Calculated properties

When Co2GaAl (Fm-3m) is calculated with r²SCAN, the net spin moment is 0.0 μB/atom. We ran r²SCAN on ZrMn₆Si₆ (P6/mmm) and found that its incompressibility is 173 GPa. We ran r²SCAN on LiPr₂OsO₆ (P2₁/c) and found that its ΔHf is -2.6 eV atom⁻¹. When Sr5V3O13 (P63/m) is calculated with r2SCAN+U, the ΔHf is -3.0 eV atom⁻¹.